According to r2SCAN+rVV10, TiTe2(0001) (P-3m1) on top of NaI(100) (Fm-3m) (remark: this method failed a lab check: work of separation) has a work of separation W_sep of 0.215 J/m^2.
At the r2SCAN+rVV10 level, Ti(10-10) (P6_3/mmc) on top of Ti3Al(10-10) (P6_3/mmc) shows a work of separation W_sep of 4.86 J/m^2, a shortest interfacial contact distance of 2.85 angstrom and a CPD of 0.341 eV.
At the r2SCAN+rVV10 level, BaHCl(001) (P4/nmm) on top of MoSe2(0001) (P6_3/mmc) shows a work of separation W_sep of 0.237 J/m^2, a shortest interfacial contact distance of 3.31 angstrom and an interface dipole (ID) of 0.134 eV.
At the r2SCAN+rVV10 level, LaTaO4(100) (P2_1/c) on top of SnO2(100) (P4_2/mnm) shows a work of separation W_sep of 0.917 J/m^2, a shortest interfacial contact distance of 2.27 angstrom and an interface dipole (ID) of -2.03 eV.
At the r2SCAN+rVV10 level, SrF2(111) (Fm-3m) on top of CaIn2P2(0001) (P6_3/mmc) shows a work of separation W_sep of 0.394 J/m^2, a shortest interfacial contact distance of 3.32 angstrom and an interface dipole (ID) of -0.310 eV.
According to r2SCAN+rVV10, Pmmn Cu3Sn(100) on R-3c ScBO3(10-11) (remark: this method failed a lab check: work of separation) has a work of separation W_sep of 0.513 J/m^2.
At the r2SCAN+rVV10 level, TiTc(111) (Pm-3m) on top of Cu(111) (Fm-3m) shows a work of separation W_sep of 3.51 J/m^2, a shortest interfacial contact distance of 2.42 angstrom and a CPD of -0.597 eV.
According to r2SCAN+rVV10, WSe2(0001) (P6_3/mmc) on top of ZnO(0001)B (P6_3mc), lattice match 2 has a work of separation W_sep of 0.621 J/m^2 and a shortest interfacial contact distance of 2.76 angstrom.
According to r2SCAN+rVV10, Cmcm La3TaO7(110) on Pc Ag2ZnSiS4(010) has a work of separation W_sep of 1.21 J/m^2, a shortest interfacial contact distance of 1.83 angstrom and an interface dipole (ID) of -2.64 eV.
At the r2SCAN+rVV10 level, Fm-3m DyH2(111) on Fm-3m CoSi2(111) shows a work of separation W_sep of 3.00 J/m^2, a shortest interfacial contact distance of 2.94 angstrom and a CPD of -2.35 eV.
According to r2SCAN+rVV10, Si2N2O(110) (Cmc2_1) on top of Ga7Te10(01-12) (R32) has a work of separation W_sep of 0.909 J/m^2, a shortest interfacial contact distance of 1.91 angstrom and an interface dipole (ID) of 0.597 eV.
According to r2SCAN+rVV10, P4/mbm Mo3B2(100) on Fm-3m Cu(111), fit 4 has a work of separation W_sep of 4.05 J/m^2, a shortest interfacial contact distance of 2.05 angstrom and a CPD of -0.241 eV.
According to r2SCAN+rVV10, KHoS2(0001) (R-3m) on top of TlF3(101) (Pnma) has a work of separation W_sep of 1.09 J/m^2, a shortest interfacial contact distance of 2.56 angstrom and an interface dipole (ID) of -5.15 eV.
At the r2SCAN+rVV10 level, Fm-3m Rb2S(110) on F-43m GaAs(100), fit 2 shows a work of separation W_sep of 0.676 J/m^2, a shortest interfacial contact distance of 2.24 angstrom and an interface dipole (ID) of -1.92 eV.
According to r2SCAN+rVV10, Mo5Ge3(100) (I4/mcm) on top of Sr3SnO(100) (Pm-3m) has a work of separation W_sep of 1.94 J/m^2, a shortest interfacial contact distance of 2.21 angstrom and a CPD of 1.11 eV.
According to r2SCAN+rVV10, LaRu2(100) (Fd-3m) on top of BaO2(001) (I4/mmm) (remark: this method failed a lab check: work of separation) has a work of separation W_sep of 5.04 J/m^2.